Q: What does optB88-vdW//r²SCAN+rVV10 give for the reaction [C2F3O2]* + Ru(tmm)(CO)3 → [C2F3O2]Ru(tmm)(CO)2* + CO (Ru(tmm)(CO)3 = tricarbonyl(trimethylenemethane)ruthenium) at a full inhibitor layer of CF3COOH (bound by CF3COOH → C2O2F3* + ½ H2; 6.3 per nm²) on bare Ru(0001) slab (cell footprint 1.57 nm²) (remark: not checked against measurements)?
A: The ΔEr for forming the adsorbed products from the non-interacting reactants is 2.05 eV and the ΔEr for non-interacting reactants going to non-interacting products is 2.23 eV.